Simulation summary

Compound & Theory & Remark & Adsorption energy at the step's foot, from the free atom (negative if bound) [eV] \\
\hline
single Mg adatom at an A step (with a square microfacet) of Au(111) & DFT (PBEsol) & the same calculation in r2SCAN+rVV10 missed its lab check on metal adatoms; the adatom is metastable, as it's lower once it enters or rearranges the surface & -3.007 \\
In monomer at a close-packed step on Ni(100) & r2SCAN+rVV10 & this method missed its lab check on metal adatoms & -4.088 \\
single Rh adatom at an A step (with a square microfacet) of Zn(0001) & RPBE & the same calculation in r2SCAN+rVV10 missed its lab check on metal adatoms; the adatom is metastable, as it's lower once it enters or rearranges the surface; the adatom is partly embedded, or the surface buckles under it & -4.531 \\
single Ni adatom at an A step (with a square microfacet) of Mg(0001) & DFT (PBEsol) & the same calculation in r2SCAN+rVV10 missed its lab check on metal adatoms; the adatom is metastable, as it's lower once it enters or rearranges the surface & -4.678 \\
a single Sn adatom at a B step (with a triangular microfacet) of Pd(111) & RPBE & the same calculation in r2SCAN+rVV10 missed its lab check on metal adatoms; the slab's magnetism may be an artefact & -4.844 \\
single Bi adatom at an A step (with a square microfacet) of Rh(111) & r2SCAN+rVV10 & this method missed its lab check on metal adatoms; the slab's magnetism may be an artefact & -5.300 \\